First-principles data

In2CaP2 (P63/mmc), light: sun, lifetime: 1, gap: HSE06, bands: semilocal; a photovoltaic cell's simulation (drift-diffusion, with HSE06's gap and AMSET on r2SCAN's bands); cell efficiency in sunlight 10.2 %; open-circuit voltage in sunlight 0.45 V; short-circuit current per watt in sunlight 326 mA/W; fill factor in sunlight 69 %